Simulation summary

clean Si(111)-2×2 with adatoms, band of the antisymmetric Si-H stretch of SiH2 bonded to C and Si (one mode per cell) at the reacting site after the step SiH3CH3(g) → SiH2CH3* + H* (at an adatom and the nearest rest atom (bare Si and bare Si)), 1.5 nm² surface cell | rev-vdW-DF2 (remark: not checked against measurements; the product may have lower forms) | IR intensity per cell with the field normal to the surface: 0.2 km/mol